Calculated properties

- wurtzite-type ZnO(0001) capacitor with Zr-terminated ZrN(111) electrodes at zero bias, slab spanning 8 cation planes, NaCl-structure ZrN constrained to the film's in-plane lattice, one domain: PBEsol with a finer k-mesh on r2SCAN+rVV10 geometries (remark: the same calculation in r2SCAN+rVV10 missed its lab check; an interface reacted; sensitive to the k-mesh; a band edge is near the Fermi level in r2SCAN+rVV10, so carriers may spill into the film; includes any change in the interface's bonding) n-type Schottky barrier for P away from the electrode relative to P toward it -0.20 eV
- β-Si3N4(0001) with 6.0 OH and 6.0 NH per nm², after adsorbing 1.3 HCl per nm², 1.50 nm² cell: RPBE//r2SCAN+rVV10 (remark: a rebuilt layer, which a real surface needn't reach; the starting surface has a lower form) change in the vacuum level from the unmodified surface, with potentials aligned deep in the slab 0.05 eV
- Si vacancy with added H near the interface of Si4O5N2 on Si(001), located in Si, interface 1 at a distance of 3.4 Å: HSE (remark: one site in one model; a nearby site is lower; a lower state of another sort isn't counted; a broken-symmetry spin state; not checked against measurements) energy required to remove the H atom to a free neutral atom at fixed defect charge 0 3.28 eV, binding energy relative to an isolated H atom with the Fermi level at Si midgap (positive = bound) 3.28 eV
- Ga2O3 in the amorphous phase, O atom (bonded to 3 Ga; 1.98 Å from the defect) at interstitial H (charge -1; as a hydroxyl; nearest metals Ga at 2.3 Å, Ga at 2.5 Å, Ga at 2.7 Å, Ga at 2.8 Å and Ga at 3.0 Å): r²SCAN (remark: such values missed their lab check; a learned potential made the glass; metals trap two of the electrons; includes a lasting rearrangement of the glass) nuclear quadrupole coupling constant C_Q of ¹⁷O 3.81 MHz, asymmetry parameter of the nuclear quadrupole interaction 0.55
- monolayer of SnS-type Pb2STe whose upper sublayer holds Pb and S and whose lower sublayer holds Pb and Te, diagonal polar variant, own equilibrium lattice constants: r2SCAN+rVV10 (remark: not checked against measurements) energy relative to the polar phase 14.66 meV per 4-atom cell
- surface step H2O* → OH* + H* on the Si-terminated (011) facet of MnP-structured RhSi (axis convention b < a < c) at 12.6 Si/nm² precoverage, surface cell area 1.58 nm²: r2SCAN+rVV10//rev-vdW-DF2 (remark: not checked against measurements; the surface itself rearranges; the layer rearranges into a higher form than its reference, and a lower one may exist; the search may have missed a lower arrangement of the layer) reaction energy at infinite separation of the adsorbed species -1.18 eV
- H-decorated O vacancy near the interface of amorphous Al2O3 on amorphous SiO2, distance from interface 1 into the amorphous SiO2: 0.5 Å: r²SCAN (remark: one site in one model; includes a wider rearrangement of the stack; not checked against measurements) binding energy Eb referenced to an isolated H atom, positive for a bound state, for the Fermi level at the conduction band minimum of amorphous Al2O3 2.95 eV
- MoN (Pnma), dissolved Ge, rich limits set by the pure elements or spontaneous vacancies, ignoring other compounds: PBEsol on r2SCAN geometries (remark: not checked against measurements; the perfect host can distort, which makes this less sure; this route is in doubt) equilibrium interstitial diffusion activation energy Q in the Mo-rich limit, measured from its lowest-energy site 6.68 eV, equilibrium interstitial diffusion activation energy Q in the N-rich limit, measured from its lowest-energy site 7.75 eV
- SiO2 on (110)-oriented Si, Si atom (bonded to 3 Si at 2.34 to 2.38 Å and 1 Sb at 2.62 Å; bonded to the added Sb; 1.0 Å into the Si from the interface) at a Si dangling bond (backed by two O and one Si) with Sb in place of the Si (charge 0; 1.7 Å into the amorphous SiO2 from the interface) in a stack: PBEsol ΔSCF on HSE06 geometries (remark: atoms' shifts narrowly missed their lab check; one small model of the interface; the frozen core made Si's shifts 12% too large in test molecules) Si 2p core-level shift (CLS) referenced to the same atom in the defect-free cell -0.01 eV, Si 2p core-level shift in the initial-state approximation, with respect to the same atom in the absence of the defect 0.12 eV, Si 2p chemical shift due to final-state effects, relative to the same atom in the defect-free system -0.13 eV
- gaseous RhCp(CO)(NCMe), name: (acetonitrile)(carbonyl)(cyclopentadienyl)rhodium: PBE0-D3(BJ)//ωB97X-D3(BJ) (remark: not checked against measurements; the ion may have a lower form) EA (adiabatic, to the rearranged anion) 0.67 eV
- surface dissociation step CH3N(CH)CH2* + * → CH3N(CH)CH* + H* on Al/Ru-terminated RuAl(110): rev-vdW-DF2 (remark: this method missed its lab check) Ea from the adsorbed reactant 0.29 eV
- amorphous In-Ga oxide (In:Ga = 2:1), Ga atom (bonded to 5 O; 3.71 Å from the defect) at an O vacancy holding one H (charge +1; as H on metal; the missing O was bonded to 2 In and 2 Ga; nearest metals Ga at 2.0 Å, In at 2.0 Å, In at 2.2 Å, Ga at 2.5 Å and Ga at 3.7 Å): r²SCAN (remark: not checked against measurements; a learned potential made the glass; without the cell's charged background, about 0.2 eV higher per unit of positive charge; with the core hole its sign may differ) initial-state contribution to the Ga 1s binding energy shift from the average over Ga atoms in the defect-free film 0.57 eV, Ga 1s binding energy shift without final-state effects, relative to the same atom in the absence of the defect 0.09 eV
- BAs:Se (F-43m, N_Se = 5.7×10²⁰ cm⁻³, 1.56% of As sites), periodic dopants in charge state q = 0, undoped lattice parameters from r2SCAN, w/o SOC: r²SCAN (remark: not checked against measurements) Fermi level position above the conduction band edge of the undoped host in the rigid-band approximation (RBA) at the same electron count 0.199 eV, rigid-band density of states at the Fermi level of the undoped host at the same electron concentration 4.6e+21 per eV per cm³
- solid Cu4(C6H14PSe2)4 (C6H14PSe2 has SMILES CC(C)P(=[Se])([Se-])C(C)C), molecular crystal, sp. gr. P21/c, Z(primitive) = 4: rev-vdW-DF2 density 2.151 g/cm^3, unique-axis length 17.518 angstrom
- α-aluminium oxide, Hf-for-Al substitution adjacent to H at an interstitial site, M_tot = 0 μ_B at q = 0, M_tot = 1 μ_B at q = -1: DD-r2SCAN generalized coordinate change ΔQ, charge states 0/-1 1.10 amu^½ Å, ΔR_max between charge states 0 and -1 0.10 angstrom
- HfO2 (Pca21), Sc on Hf's site next to Ta on Hf's site, charge +1, spin 1/2, about C1 symmetry, nucleus: Ta with 7 O at 1.89 to 2.21 Å, part of the defect, 3.48 Å from the atom with the most spin: r2SCAN on HSE06 geometries (remark: transition-metal guests' couplings missed their lab check; the electron may be partly the host's own; the isotropic part lacks core polarization; in a test radical the isotropic part was over 25% off the all-electron value) A_dip(¹⁸¹Ta) (A∥ = A_iso + 2A_dip) 0.12 MHz
- the second transition state in the aqueous oxidation of the Si-C bond of Si(OH)F2-CH2SiH3 (a cluster model of SiC or SiCO) by peracetic acid, 3 further explicit waters, etchant at 1 mol/L, multistep oxidation; at this point: Si-O forms and H transfer: ωB97M-V/SMD//B3LYP-D4 Wiberg bond index (WBI) for the Si-C bond to the departing group 0.74, q_IAO(central Si) 1.83 e, IAO atomic charge on the departing C atom -1.12 e, Wiberg index for the partially formed Si-O bond 0.13
- Li at an Ni site in a-Ni50Zr50, arithmetic mean over sites: r²SCAN (remark: not checked against measurements; a learned potential made the glass; only 2 sites gave a value) substitution energy relative to bulk Li and bulk Ni 1.77 eV
- monoclinic P21/c Hf0.5Zr0.5O2 co-doped with Ba (3.12%) and W (3.12%) on the cation sublattice, cell and ions relaxed to zero stress, single Hf15Zr15BaWO64 SQS cell: GGA-PBEsol (remark: not checked against measurements) ε∞ (mean) 5.24
- amorphous In-Ga-Zn oxide (In:Ga:Zn = 1:4:1), Ga atom (bonded to 4 O; 3.74 Å from the defect) at interstitial H (charge +1; as a hydroxyl; nearest metals Zn at 2.4 Å, Ga at 2.5 Å, Ga at 2.5 Å, In at 2.7 Å and In at 2.8 Å): LAK on r2SCAN geometries (remark: such values missed their lab check; a learned potential made the glass) gallium-71 quadrupolar coupling C_Q 16.6 MHz
- amorphous hydrogenated silicon carbide (a-SiC:H) containing 42 at.% hydrogen (Si40C44H60 model), reaction Si-CH3 + CH3OH → Si-OCH3 + CH4 of one molecule with one Si-CH3 bond, single typical site, bond length 1.88 Å, first shell of target Si: 4 C, of leaving C: 3 H and 1 Si, angles to the bond at C: 106°, 108°, 120°: rev-vdW-DF2 on r2SCAN+rVV10 geometries (remark: not checked against measurements; the glass is a bond-switching model) pre-reactive complex energy relative to the separated reactants (free molecule and empty glass) 0.53 eV
- gaseous AlCl2(NEtMe), name: dichloro(ethylmethylamido)aluminium: binary-encounter-Bethe (BEB) theory on Hartree-Fock orbitals with an ωB97M-V threshold (remark: this method missed its lab check) maximum total electron ionization cross section σ_max 18.6 Å²
- reaction Co(iPr-dad)2(g) + AlH(CH3)2(g) → CoAl(s) + 14/3 CH3CCH(g) + 4 HCN(g) + 49/6 H2(g), iPr-dad: 1,4-diisopropyl-1,4-diazabutadiene: optB88-vdW//rev-vdW-DF2 (remark: this method missed its lab check, putting depositions too far uphill) ΔEel for the reaction 16.18 eV, ΔG at 200 °C with each gas at 1 bar 3.63 eV, ΔG at 300 °C with each gas at 1 bar 1.48 eV, ΔG at 400 °C with each gas at 1 bar -0.68 eV
- hydrogen loss from adsorbed CH2CCHCCH2 (CH2CCHCCH2* → CH2CCHCCH* + H*) on the Ni/Si-terminated NiSi(010) slab with bulk axes b < a < c: rev-vdW-DF2 (remark: the barrier may be too low, as DFT didn't follow the whole path) d(C–H) at the transition state for the bond being cleaved 1.88 angstrom, absolute value of the transition-state imaginary frequency, frozen slab 589 cm^-1, q_ads(TS), net Bader charge -2.67 e, zero-point energy contribution to the forward activation barrier -0.17 eV